| Crystal | Space group | Case | Functional | Remark | me* [m₀] |
|---|---|---|---|---|---|
| rhombohedral HfPt2S6 (hafnium platinum sulfide) | R-3, rhombohedral | - | HSE06+D3 | - | 1.04 |
| monoclinic ordered Hf0.8Zr0.2SSe | Cm, monoclinic | - | vdW-DF-C09 | doubtful | 0.55 |
| NiTaO4 | I41md | - | DFT (PBEsol) | doubtful | 2.09 |
| rhombohedral Li2PbMnCl6 (lithium lead manganese chloride) | R-3, rhombohedral | - | HISS | - | 1.10 |
| rhombohedral Cu2SnCl6 (copper tin chloride) | R3, rhombohedral | - | r²SCAN+D3(BJ) | - | 0.51 |
| monoclinic ordered In0.25Al0.75P0.5Sb0.5 | Cm, monoclinic | - | DFT (r2SCAN) | - | 0.14 |
| hexagonal Te2Se | P6_3mc, hexagonal | nanosheet, 2-layer | r²SCAN+D3(BJ) | - | 0.10 |
| tetragonal ordered CuIn0.5Al0.5S2 | I-42m, tetragonal | - | WC | - | 0.16 |
| orthorhombic ZrSnTe4 (zirconium tin telluride) | Cmc2_1, orthorhombic | nanosheet, 2-layer | r²SCAN+D3(BJ) | - | 0.45 |
| monoclinic ordered Cd0.5Hg0.5Te | P2_1/c, monoclinic | nanosheet, 3-layer | GAM | - | 0.15 |
| monoclinic TiSnS3Se | Pm, monoclinic | - | GLLB-SC | - | 1.03 |
| hexagonal Ba2PbBr3I3 | P-62m, hexagonal | - | hybrid DFT (HSE06) | - | 0.69 |
| trigonal Sn3S5Se | P31m, trigonal | nanosheet, 1-layer-thick film | r²SCAN+D3(BJ) | - | 0.37 |
| monoclinic K2PbSSe | P2_1/m, monoclinic | - | optB88-vdW | - | 0.47 |
| rhombohedral B12SbP | R3m, rhombohedral | - | PBEsol+D3 | - | 0.34 |
| trigonal KCaSbI6 | P312, trigonal | - | EV93 | - | 1.30 |